WCl5 on the bare molybdenum (110) surface, adsorbed without dissociation, 0.89/nm²; r2SCAN+rVV10 (remark: at best metastable, as a reacted form is lower in r2SCAN+rVV10); min. d(Cl–Mo), adsorbate Cl to surface Mo: 2.42 Å; min. d(W–Mo), adsorbate W to surface Mo: 2.59 Å; largest W-Cl bond length change upon adsorption: 0.236 Å